Relaxed structures from a DFT study of Sn on In's site at the In core of the 90° Shockley partial in InP (F-43m)

They can include metastable forms and reference structures, such as a clean host or a free molecule. Learned potentials proposed many of the starting structures, and made any amorphous part.

The defect in the dipole's cell (In287P288Sn, charge -1), relaxed in r2SCAN:
576
Lattice="20.4103 -20.5032 0.021 22.9027 20.5032 -0.0398 0 0 16.707" pbc="T T T"
P 21.236 -17.518 0.044
In 23.622 -16.65 0.035
P 16.283 -14.088 0.033
P 23.518 -14.092 0.016
In 18.7 -13.239 0.026
P 11.415 -10.669 0.038
P 18.675 -10.675 0.016
In 13.84 -9.807 0.013
In 21.089 -9.822 0.006
P 21.135 -7.261 0.001
In 8.953 -6.374 0.031
In 16.331 -6.401 0.002
In 30.712 -6.425 -0.004
P 37.694 -3.915 0.012
P 8.86 -3.809 0.031
In 3.971 -2.99 0.038
P 39.781 -0.447 0
P 36.894 2.937 0.033
In 17.391 3.911 -0.014
In 39.301 3.851 0.014
P 24.599 6.425 -0.016
P 31.886 6.354 0.026
P 17.443 6.45 -0.011
In 34.309 7.246 0.01
In 19.835 7.295 -0.014
In 27.024 7.265 -0.011
P 19.837 9.844 -0.002
P 27.053 9.828 -0.005
In 15.046 10.641 0.01
In 22.237 10.693 -0.006
In 29.475 10.679 0.007
P 22.185 13.247 0.004
P 29.442 13.247 -0.004
In 17.393 14.046 -0.003
In 24.589 14.097 -0.002
P 24.467 16.652 0.001
In 19.643 17.499 0.001
P 3.595 -0.445 0.108
In 1.179 0.435 0.079
In 8.177 0.426 0.052
In 31.887 3.766 0.065
P 15.007 13.184 0.053
In 33.206 -3.079 0.222
In 14.575 0.589 0.196
P 33.948 -0.611 0.84
In 12.086 0.602 1.446
P 35.975 -0.615 1.809
P 12.75 -3.716 1.931
P 29.995 -0.495 1.916
In 12.669 -6.302 2.039
P 27.216 -3.864 2.042
In 29.617 -3.038 2.042
P 22.932 -0.425 2.042
In 25.378 0.447 1.958
P 11.431 3.031 2.011
P 25.707 2.993 2.04
In 28.17 3.816 2.041
In 13.793 3.948 2.045
In 9.071 7.279 2.023
P 17.633 -17.507 2.135
In 20.037 -16.649 2.129
P 19.914 -14.093 2.113
P 27.088 -14.057 2.07
In 15.024 -13.275 2.121
In 22.316 -13.24 2.103
P 15.033 -10.689 2.109
P 22.284 -10.683 2.092
P 29.452 -10.686 2.064
In 31.863 -9.9 2.072
In 10.214 -9.77 2.129
In 17.458 -9.829 2.105
In 24.682 -9.818 2.086
P 31.845 -7.369 2.067
P 17.512 -7.259 2.105
P 24.716 -7.265 2.076
P 10.23 -7.179 2.117
In 19.938 -6.406 2.09
In 27.119 -6.419 2.065
P 5.231 -3.825 2.134
P 20.089 -3.844 2.09
In 36.512 -3.125 2.116
In 22.514 -2.966 2.06
In 15.279 -2.931 2.061
P 15.91 -0.445 2.124
In 18.281 0.433 2.104
In 40.859 0.444 2.112
P 4.401 2.975 2.095
P 18.51 2.989 2.076
In 35.544 3.704 2.1
In 6.753 3.905 2.053
In 20.905 3.865 2.074
P 35.505 6.312 2.088
P 21.003 6.422 2.079
P 28.243 6.388 2.068
P 13.847 6.476 2.072
In 30.678 7.236 2.115
In 16.253 7.273 2.081
In 23.409 7.282 2.079
P 16.246 9.813 2.095
P 23.436 9.84 2.087
P 30.704 9.821 2.095
In 18.634 10.681 2.091
In 25.848 10.693 2.088
P 18.577 13.23 2.104
P 25.813 13.254 2.091
In 20.965 14.092 2.092
In 28.229 14.116 2.094
P 20.834 16.645 2.097
In 23.22 17.508 2.084
P 22.863 20.057 2.089
In 34.229 -6.543 2.192
In 7.65 -2.928 2.166
In 4.816 0.433 2.173
P 33.024 2.881 2.211
P 34.165 -4.014 2.344
P 7.273 -0.383 2.271
In 32.311 0.402 2.521
P 12.315 -0.424 3.839
In 28.813 0.417 3.978
P 30.623 -4.088 4.11
P 23.667 -3.849 4.146
In 26.074 -2.988 4.125
In 11.638 -2.89 4.094
P 26.422 -0.441 4.097
P 39.564 -0.436 4.117
In 37.067 0.407 4.121
P 14.928 2.973 4.115
In 10.271 3.938 4.115
In 24.513 3.853 4.14
P 10.264 6.475 4.112
P 21.232 -17.523 4.215
In 23.625 -16.662 4.205
P 16.271 -14.108 4.205
P 23.506 -14.109 4.19
In 18.689 -13.254 4.198
In 25.898 -13.251 4.177
P 11.419 -10.683 4.208
P 18.671 -10.691 4.188
P 25.85 -10.703 4.17
In 28.249 -9.878 4.157
In 13.83 -9.773 4.187
In 21.083 -9.835 4.18
P 21.131 -7.275 4.172
P 28.239 -7.341 4.154
P 13.857 -7.183 4.161
In 30.654 -6.604 4.16
In 16.307 -6.369 4.189
In 23.535 -6.405 4.161
In 9.029 -6.251 4.211
P 37.667 -3.876 4.244
P 16.426 -3.803 4.192
P 9.069 -3.642 4.218
In 3.935 -2.996 4.209
In 18.895 -2.965 4.173
P 3.548 -0.451 4.198
P 19.355 -0.432 4.232
In 1.133 0.427 4.2
In 14.711 0.403 4.193
In 21.789 0.44 4.165
P 29.351 2.939 4.151
P 22.088 2.991 4.154
P 36.846 2.964 4.176
P 7.884 3.1 4.152
In 17.317 3.842 4.155
In 39.28 3.829 4.169
P 17.41 6.398 4.171
P 24.618 6.416 4.157
P 31.873 6.36 4.225
In 34.31 7.226 4.182
In 12.66 7.29 4.16
In 19.804 7.267 4.168
In 27.043 7.269 4.16
P 12.645 9.822 4.158
P 19.82 9.823 4.18
P 27.081 9.841 4.168
In 15.054 10.619 4.194
In 22.22 10.685 4.175
In 29.504 10.72 4.181
P 15.023 13.148 4.238
P 22.167 13.24 4.183
P 29.51 13.304 4.173
In 17.379 14.077 4.198
In 24.57 14.092 4.175
P 24.437 16.647 4.175
In 19.613 17.526 4.174
In 31.845 3.78 4.288
In 32.919 -3.144 4.411
In 8.372 0.587 4.405
P 32.197 -0.656 4.927
In 10.859 0.591 5.652
P 30.158 -0.67 5.857
P 29.446 -10.691 6.248
In 27.095 -6.461 6.244
P 20.097 -3.85 6.249
P 27.154 -3.91 6.221
In 29.555 -3.161 6.183
In 22.523 -2.978 6.244
P 22.942 -0.439 6.25
In 40.779 0.422 6.233
In 25.357 0.451 6.228
P 11.445 3.037 6.174
P 18.484 2.981 6.247
P 25.693 2.996 6.237
In 20.894 3.846 6.239
In 28.143 3.836 6.227
In 13.832 3.867 6.216
P 13.843 6.418 6.231
In 9.067 7.273 6.211
In 23.408 7.266 6.244
P 22.838 20.073 6.237
P 17.596 -17.52 6.302
In 20.007 -16.67 6.297
P 19.897 -14.109 6.289
P 27.084 -14.071 6.276
In 22.302 -13.257 6.279
In 15.062 -13.234 6.296
P 15.047 -10.659 6.273
P 22.269 -10.699 6.271
In 31.852 -9.883 6.269
In 10.219 -9.783 6.299
In 17.472 -9.821 6.276
In 24.667 -9.837 6.256
P 31.831 -7.355 6.273
P 17.523 -7.258 6.262
P 24.691 -7.285 6.251
P 10.232 -7.19 6.294
In 34.223 -6.526 6.334
In 19.947 -6.407 6.261
In 12.667 -6.306 6.274
P 5.205 -3.855 6.282
P 12.739 -3.718 6.275
In 36.442 -2.988 6.319
In 7.611 -2.933 6.279
In 15.244 -2.915 6.302
P 36.05 -0.454 6.251
P 6.998 -0.442 6.326
In 4.632 0.422 6.315
In 18.114 0.437 6.303
P 4.386 2.978 6.277
In 35.629 3.819 6.306
In 6.754 3.887 6.262
P 21 6.406 6.25
P 28.238 6.402 6.255
P 35.552 6.393 6.272
In 16.236 7.263 6.261
In 30.672 7.251 6.306
P 16.239 9.807 6.287
P 23.433 9.826 6.256
P 30.702 9.83 6.276
In 18.625 10.685 6.268
In 25.846 10.675 6.256
P 18.568 13.235 6.288
P 25.802 13.235 6.257
In 20.954 14.109 6.266
In 28.215 14.093 6.254
P 20.817 16.664 6.267
In 23.205 17.524 6.258
P 34.146 -4.007 6.421
P 15.647 -0.376 6.42
P 33.192 2.967 6.363
In 33.627 0.452 6.697
P 10.586 -0.436 8.031
In 29.176 0.397 8.139
P 26.651 -0.442 8.226
In 25.886 -13.216 8.348
P 25.855 -10.674 8.347
In 28.258 -9.85 8.335
P 28.258 -7.31 8.337
P 13.888 -7.227 8.342
In 23.54 -6.401 8.344
P 30.656 -3.965 8.314
P 16.48 -3.844 8.345
P 23.686 -3.842 8.333
In 18.928 -2.986 8.346
In 26.099 -2.964 8.317
In 11.269 -2.908 8.264
P 19.351 -0.45 8.342
In 21.762 0.441 8.32
P 7.942 2.982 8.326
P 22.073 2.99 8.331
P 29.409 2.952 8.283
P 15.005 3.108 8.331
In 10.296 3.905 8.263
In 17.384 3.909 8.34
In 24.497 3.859 8.325
P 10.261 6.445 8.294
P 17.443 6.45 8.348
P 24.602 6.416 8.339
In 12.662 7.263 8.314
In 19.834 7.297 8.339
In 27.028 7.254 8.346
P 12.651 9.797 8.325
P 27.055 9.818 8.35
In 22.235 10.699 8.343
P 22.178 13.253 8.347
In 24.582 14.102 8.343
P 24.456 16.658 8.337
P 21.219 -17.527 8.385
In 23.608 -16.664 8.377
P 16.274 -14.104 8.386
P 23.506 -14.108 8.367
In 18.688 -13.249 8.38
P 11.418 -10.683 8.393
P 18.67 -10.683 8.368
In 13.838 -9.805 8.371
In 21.082 -9.828 8.36
P 21.13 -7.267 8.354
In 30.657 -6.495 8.353
In 8.95 -6.378 8.381
In 16.33 -6.401 8.356
P 37.631 -3.853 8.409
P 8.855 -3.819 8.38
In 3.962 -2.988 8.376
P 3.553 -0.447 8.437
P 39.674 -0.435 8.35
In 37.195 0.34 8.434
In 1.122 0.422 8.381
In 8.201 0.412 8.382
P 36.862 2.926 8.377
In 31.894 3.759 8.442
In 39.265 3.828 8.364
P 31.889 6.348 8.389
In 34.319 7.225 8.377
P 19.836 9.845 8.351
In 15.041 10.658 8.372
In 29.475 10.672 8.368
P 14.989 13.197 8.422
P 29.441 13.239 8.351
In 17.356 14.107 8.368
In 19.592 17.523 8.356
In 33.005 -3.062 8.494
In 14.56 0.599 8.562
P 33.66 -0.704 8.879
In 12.058 0.615 9.81
P 12.748 -3.704 10.296
P 29.983 -0.511 10.349
In 25.405 0.434 10.315
P 27.089 -14.063 10.424
P 22.28 -10.688 10.445
P 29.455 -10.679 10.42
In 31.868 -9.882 10.428
In 24.677 -9.825 10.438
P 31.855 -7.354 10.423
P 24.707 -7.273 10.433
In 19.941 -6.407 10.444
In 27.108 -6.429 10.423
In 12.668 -6.296 10.399
P 27.197 -3.877 10.413
P 20.096 -3.846 10.443
In 22.524 -2.968 10.419
In 29.595 -3.043 10.409
In 15.284 -2.94 10.415
P 22.949 -0.428 10.394
In 40.864 0.43 10.428
P 4.395 2.974 10.442
P 18.509 2.984 10.426
P 25.717 2.984 10.397
P 11.431 3.051 10.358
In 28.184 3.8 10.398
In 6.749 3.898 10.376
In 20.905 3.861 10.423
In 13.794 3.96 10.389
P 21.004 6.418 10.429
P 28.25 6.376 10.424
P 13.847 6.486 10.424
In 9.069 7.288 10.373
In 16.252 7.284 10.434
In 23.408 7.282 10.427
P 23.435 9.841 10.434
In 18.631 10.693 10.438
In 25.847 10.694 10.435
P 18.572 13.239 10.442
P 25.81 13.257 10.436
In 20.961 14.1 10.436
In 28.225 14.118 10.44
P 20.831 16.648 10.428
In 23.215 17.509 10.423
P 22.873 20.057 10.422
P 17.62 -17.516 10.482
In 20.02 -16.659 10.474
P 19.912 -14.1 10.463
In 15.022 -13.284 10.477
In 22.312 -13.245 10.453
P 15.035 -10.695 10.461
In 10.217 -9.777 10.482
In 17.459 -9.831 10.458
P 17.515 -7.261 10.456
P 10.232 -7.183 10.468
In 34.22 -6.438 10.543
P 5.225 -3.821 10.477
In 7.647 -2.935 10.505
In 36.485 -2.879 10.504
P 15.892 -0.448 10.488
P 36.034 -0.399 10.545
In 4.788 0.43 10.498
In 18.272 0.428 10.46
In 35.577 3.652 10.493
P 35.514 6.282 10.453
In 30.689 7.219 10.484
P 16.244 9.824 10.453
P 30.708 9.809 10.455
P 34.152 -3.912 10.625
P 7.26 -0.385 10.604
P 33.055 2.834 10.562
In 32.394 0.314 10.779
P 12.293 -0.403 12.25
In 28.817 0.42 12.376
In 37.417 0.413 12.441
In 10.277 3.968 12.439
P 23.508 -14.105 12.542
In 25.898 -13.244 12.524
P 18.681 -10.679 12.542
P 25.856 -10.696 12.524
In 28.254 -9.866 12.51
In 13.831 -9.78 12.537
In 21.091 -9.827 12.534
P 21.136 -7.269 12.528
P 28.25 -7.33 12.511
P 13.86 -7.189 12.512
In 30.664 -6.58 12.51
In 16.311 -6.375 12.541
In 23.541 -6.401 12.519
P 30.65 -4.065 12.474
P 37.703 -3.868 12.54
P 16.434 -3.81 12.543
P 23.675 -3.846 12.512
In 18.902 -2.968 12.525
In 26.083 -2.987 12.5
In 11.623 -2.905 12.456
P 3.557 -0.45 12.544
P 26.425 -0.442 12.474
In 1.144 0.431 12.535
In 21.792 0.44 12.508
P 29.363 2.939 12.517
P 14.931 2.982 12.459
P 22.089 2.991 12.504
P 7.883 3.143 12.511
In 17.327 3.844 12.505
In 24.514 3.854 12.487
In 39.305 3.854 12.535
P 17.409 6.399 12.521
P 24.618 6.419 12.506
P 10.265 6.495 12.471
In 34.316 7.216 12.53
In 12.666 7.304 12.512
In 19.806 7.266 12.515
In 27.042 7.272 12.504
P 12.648 9.836 12.515
P 19.823 9.819 12.521
P 27.079 9.845 12.517
In 15.051 10.656 12.542
In 22.221 10.685 12.522
In 29.503 10.72 12.531
P 22.17 13.239 12.524
P 29.506 13.307 12.523
In 17.39 14.096 12.536
In 24.571 14.092 12.522
P 24.439 16.647 12.517
In 19.658 17.521 12.533
P 21.229 -17.52 12.563
In 23.621 -16.658 12.551
P 16.296 -14.087 12.559
In 18.706 -13.239 12.55
P 11.42 -10.69 12.562
In 9.027 -6.261 12.559
P 9.06 -3.645 12.566
In 3.936 -2.996 12.555
P 19.36 -0.436 12.579
P 39.838 -0.435 12.578
In 14.722 0.421 12.562
P 36.911 2.964 12.579
In 31.883 3.716 12.643
P 31.889 6.317 12.587
P 15.021 13.19 12.576
In 32.952 -3.104 12.731
In 8.219 0.64 12.752
P 32.287 -0.619 13.366
Sn 10.786 0.623 13.999
P 30.218 -0.632 14.247
In 29.61 -3.117 14.547
P 36.249 -0.463 14.538
P 11.435 3.036 14.516
P 19.915 -14.092 14.644
P 27.084 -14.05 14.631
In 15.073 -13.227 14.643
In 22.317 -13.242 14.634
P 15.052 -10.655 14.625
P 22.283 -10.684 14.625
P 29.457 -10.672 14.604
In 31.862 -9.858 14.626
In 10.217 -9.78 14.646
In 17.477 -9.818 14.629
In 24.681 -9.821 14.61
P 17.527 -7.257 14.617
P 24.711 -7.269 14.608
P 31.855 -7.324 14.625
P 10.23 -7.187 14.646
In 19.95 -6.405 14.615
In 27.117 -6.44 14.601
In 12.671 -6.32 14.625
P 5.201 -3.851 14.636
P 27.206 -3.889 14.59
P 20.096 -3.85 14.605
P 12.752 -3.727 14.617
In 7.612 -2.951 14.632
In 22.519 -2.975 14.599
In 36.535 -3.011 14.626
P 22.927 -0.435 14.602
In 25.331 0.464 14.575
In 40.97 0.455 14.643
P 4.383 2.987 14.628
P 18.488 2.981 14.598
P 25.69 3.007 14.589
In 20.897 3.849 14.588
In 6.742 3.912 14.633
In 13.861 3.852 14.575
In 28.138 3.856 14.569
P 13.832 6.404 14.584
P 20.999 6.409 14.601
P 28.234 6.418 14.604
P 35.56 6.408 14.633
In 30.675 7.248 14.642
In 9.069 7.291 14.572
In 16.23 7.257 14.609
In 23.407 7.27 14.593
P 16.236 9.803 14.626
P 23.431 9.829 14.607
P 30.702 9.829 14.624
In 18.63 10.667 14.612
In 25.845 10.679 14.606
P 18.587 13.214 14.614
P 25.801 13.24 14.608
In 20.973 14.09 14.621
In 28.214 14.096 14.606
P 20.855 16.641 14.622
In 23.238 17.514 14.62
P 22.971 20.071 14.634
P 17.632 -17.506 14.672
In 20.035 -16.651 14.659
In 34.247 -6.489 14.686
In 15.259 -2.921 14.652
P 6.996 -0.45 14.695
In 4.618 0.43 14.669
In 18.13 0.436 14.652
In 35.675 3.841 14.653
P 34.204 -3.95 14.763
P 15.666 -0.382 14.769
P 33.25 2.922 14.753
In 33.917 0.432 15.065
P 10.574 -0.433 16.348
In 29.116 0.435 16.456
In 11.284 -2.936 16.598
P 26.619 -0.428 16.576
In 37.377 0.392 16.615
P 29.396 2.976 16.63
In 10.285 3.894 16.646
P 10.263 6.435 16.643
In 25.895 -13.19 16.708
P 25.877 -10.645 16.701
In 28.283 -9.811 16.69
P 28.308 -7.261 16.691
P 13.891 -7.233 16.693
In 23.545 -6.396 16.696
P 30.793 -3.864 16.676
P 16.479 -3.845 16.702
P 23.689 -3.836 16.686
In 18.924 -2.985 16.699
In 26.099 -2.956 16.662
P 19.354 -0.451 16.694
In 21.757 0.449 16.671
P 7.928 2.991 16.686
P 22.07 2.997 16.684
P 15.014 3.101 16.692
In 24.492 3.869 16.674
In 12.664 7.256 16.672
P 12.652 9.791 16.675
